First-principles data

Within HSE06 hybrid DFT, KLiCdO2 (space group P3m1) is found to have a theoretical E_gap of 2.73 eV.

Within HISS, BeCdSn2SbAs3 (space group Cm) (-2.4% equibiaxial strain in (001)) is found to have a theoretical E_gap of 0.44 eV.

Within HSE06 hybrid DFT, post-aragonite strontium carbonate (space group Pmmn) is found to have a theoretical E_gap of 6.59 eV.

Lu2ScF9 (space group R-3) was studied in HSE06 hybrid DFT, where its theoretical E_gap equals 8.50 eV.